DFT (PBEsol) run on MnAlB in No. 12 finished: volume = 10.2 A^3/atom
SevenNet-0 (machine-learned potential) run on TiWCoCu in No. 6 (remark: doubtful: it relaxed to a cell whose proportions differ from the given one's by over 8%) finished: volume = 13.6 A^3/atom
rev-vdW-DF2 run on 3R-MoSe2 in R3m finished: volume = 20.5 A^3/atom
DFT (PBEsol) run on Li2Au2SeS in No. 12, SL with (m, n) = (2, 2) finished: volume = 23.4 A^3/atom